According to r2SCAN+rVV10, NiCrSe4 [C2/m] (remark: metallic, and in good metals electrons carry most of the heat) has a bulk over shear modulus of 3.01, a longitudinal sound speed of 3.39 km/s, a transverse sound speed of 1.62 km/s, a mean sound speed of 1.83 km/s, a Debye temperature of 202 K and a minimum lattice thermal conductivity of 0.51 W/(m K).
According to r2SCAN, the 193Ir Mössbauer spectrum of LaIrO3 [Pnma] has an isomer shift against Ir metal (Ir) of -2.25 mm/s.
At the r2SCAN level, Sr3In [P4/mmm] shows a log moment slope with log volume of -0.47 and a hydrostatic bulk modulus of 17.9 GPa.
According to r2SCAN+rVV10, CsInAl2Br8 [R-3] has a hole mass (in the ab plane) of 3.1 m_e and a hole mass (along c) of 35 m_e.
At the r2SCAN level, Ta3Rh2Ir [P4/mmm] shows a shear modulus of 96.2 GPa, a Young's modulus of 258 GPa, a Poisson ratio of 0.34, a density of 16.6 g/cm³, a hydrostatic bulk modulus of 269 GPa and a universal anisotropy index of 1.1.
At the r2SCAN+rVV10 level, NiRh3Se8 [C2/m] shows a unscreened plasma energy of free electrons of 3.59 eV, a least unscreened plasma energy over polarisations of 3.00 eV, a lowest plasmon of 21.51 eV, a sunlight absorbed by an opaque piece of 44 %, a daylight through a 10 nm film of 26 % and a width of hyperbolic range of 0.00 eV.
According to r2SCAN, η-carbide-type W3Fe3N has a states at Fermi level with spin-orbit coupling of 0.78 per eV per atom and a cohesive energy with spin-orbit coupling of 5.95 eV/atom.
According to r2SCAN, La2ScIr4Ge3 [P-4m2] has an elastic constant (C11) of 214 GPa, an elastic constant (C12) of 120 GPa, an elastic constant (C13) of 115 GPa, an elastic constant (C33) of 214 GPa, an elastic constant (C44) of 49.9 GPa and an elastic constant (C66) of 67.7 GPa.
According to r2SCAN, TaNb2Ru [P4/mmm] has a states at Fermi level with spin-orbit coupling of 0.45 per eV per atom and a cohesive energy with spin-orbit coupling of 6.80 eV/atom.
According to r2SCAN, YPtGa4 [Cmcm] has a resistivity times mean free path along worst axis of 26.4 ×10⁻¹⁶ Ω m².
According to r2SCAN+rVV10, KAcSnS4 [P21/m] has a nearest neighbours (Sn–S) of 2.35 Å, a nearest neighbours (Ac–S) of 3.01 Å and a nearest neighbours (K–S) of 3.16 Å.
At the r2SCAN+rVV10 level, K2LiInAs2 [Cmce] shows a hole mass (along c) of 0.51 m_e, a hole mass (along a) of 0.54 m_e and a hole mass (along b) of 22 m_e.
According to r2SCAN, ScMgPdAg [F-43m] has an interband ε2 (3 eV) of 7.2 and an interband ε2 (5 eV) of 6.7.
According to r2SCAN+U shifted to the HSE06 gap, Rb2MoOF5 [I4mm] has a refractive index at 589 nm (across c) of 1.53 and a refractive index at 589 nm (along c) of 1.70.
According to r2SCAN, Ta3Nb4Ru [P4/mmm] has a shear modulus of 61.9 GPa, a Young's modulus of 169 GPa, a Poisson ratio of 0.36, a density of 12.1 g/cm³, a hydrostatic bulk modulus of 205 GPa and a universal anisotropy index of 0.03.
At the r2SCAN level, TiPd7Cu4 [P-3m1] shows an interband ε2 (0.5 eV) of 78, an interband ε2 (0.75 eV) of 51, an interband ε2 (1 eV) of 42, an interband ε2 (1.25 eV) of 36, an interband ε2 (1.5 eV) of 42 and an interband ε2 (2 eV) of 27.